crystal, symmetry, case, functional, vacuum work function [eV]
W2Cr (001) surface, "Cmcm, #63", 6.5 Å film, r2SCAN, 4.91
AgBiSTe (100) surface, "P4/nmm, #129", 7.0 Å film, r²SCAN+SOC, 5.01